Calculated properties

According to PBEsol, Au substituting for Al (AuAl) in AlRu2Nb (Fm-3m, No. 225) (1 in every 8 substituted) has a substitution energy E_sub of 2.69 eV.
According to r²SCAN, Ta substituting for Os (TaOs) in OsLi2Cl6 (R-3, No. 148) (1 in every 4 substituted) (remark: doubtful: it includes the strain energy of another functional's geometry) has a substitution energy E_sub of -5.25 eV.
According to PBEsol, Hf substituting for Ti (HfTi) (site 1 of 2) in Ti3NbO8 (C2/m, No. 12) (1 in every 12 substituted) has a substitution energy E_sub of -0.87 eV.
At the PBEsol level, Te substituting for Se (site 1 of 2) in a sheet of Sb2Se3 (1 in 18) shows a substitution energy E_sub of 0.40 eV.
At the HSE06 level, Ti substituting for Y (TiY) in ZnRu2YLa (Cm, No. 8) (1 in every 6 substituted) shows a substitution energy E_sub of 0.83 eV.
According to MACE-MPA-0 (machine-learned potential), Fe substituting for vanadium (Fe_V) (5-fold site) in V4N3 (I4/mmm, No. 139) (1 in every 20 substituted) has a substitution energy E_sub of 2.13 eV.
According to LDA, P substituting for Te (site 1 of 2) in Cd5Se3Te2 (Cm) (1 in 6) (remark: doubtful: it includes the strain energy of another functional's geometry) has a substitution energy E_sub of 1.24 eV.
At the r2SCAN+D3(BJ)-ATM level, Sn substituting for In (SnIn) in InZnAgTi (P4mm, No. 99) (1 in every 8 substituted) shows a substitution energy E_sub of 0.16 eV.
According to r2SCAN+SOC, As substituting for vanadium (As_V) in L12 Co3V (1 in every 8 substituted) has a substitution energy E_sub of 0.83 eV.
According to PBEsol, Bi substituting for Co (site 1 of 2) in LiCoSO4F (P-1) (1 in 4) has a substitution energy E_sub of -0.21 eV.
At the PBEsol level, Ge substituting for Pd (GePd) in FeSi-type AlPd (1 in every 16 substituted) (remark: doubtful) shows a substitution energy E_sub of 2.39 eV.
At the PBEsol level, Sr substituting for Ca (SrCa) in Au2Mg2Ca (I4/mmm, No. 139) (1 in every 5 substituted) shows a substitution energy E_sub of -0.05 eV.
At the vdW-DF-C09 level, Sb substituting for Sn (SbSn) in GeSi3C3Sn (Pm, No. 6) (1 in every 4 substituted) (remark: doubtful: it includes the strain energy of another functional's geometry) shows a substitution energy E_sub of 1.35 eV.
At the PBEsol level, Au substituting for Nb (AuNb) in A15 AlNb3 (1 in every 24 substituted) shows a substitution energy E_sub of -0.69 eV.
At the rVV10 level, vanadium substituting for Si in orthorhombic SiSe2 (1 in every 12 substituted) shows a substitution energy E_sub of -0.25 eV.
At the HSE06 level, Br substituting for Se in HfGeSe (P4/nmm) (1 in 16) (remark: doubtful: it includes the strain energy of another functional's geometry) shows a substitution energy E_sub of 1.51 eV.
According to N12, O substituting for N (ON) (next to 3 Mo and 3 W) in CrMo2WN4 (P-6m2, No. 187) (1 in every 16 substituted) has a substitution energy E_sub of -0.44 eV.
At the PBEsol level, H substituting for O (HO) (site 2 of 3) in θ-Al2O3 (1 in every 36 substituted) shows a substitution energy E_sub of 8.00 eV.
According to PBEsol, Mg substituting for Ti (MgTi) in TiS (P63/mmc, No. 194) (1 in every 18 substituted) has a substitution energy E_sub of 1.49 eV.
According to PBEsol, Nb substituting for Mo (NbMo) in beta-MoGe2 (I4/mmm, No. 139) (1 in every 9 substituted) has a substitution energy E_sub of -0.37 eV.
According to HSE06, Pd substituting for Cd (PdCd) in wurtzite-stannite CdCu2SiS4 (1 in every 4 substituted) has a substitution energy E_sub of 1.94 eV.
According to PBEsol, Ca substituting for Mg (CaMg) (next to 5 Mg, 8 Rh and 1 Sc) in Rh5ScMg4 (P4/mmm, No. 123) (1 in every 16 substituted) has a substitution energy E_sub of 0.70 eV.
At the r²SCAN level, Hf substituting for Ca (HfCa) in Pd2Ca2Si (Fdd2, No. 43) (1 in every 12 substituted) shows a substitution energy E_sub of 1.55 eV.
At the r²SCAN level, Bi substituting for Sb (BiSb) in AgSbO3 (C2/m, No. 12) (1 in every 6 substituted) shows a substitution energy E_sub of 2.48 eV.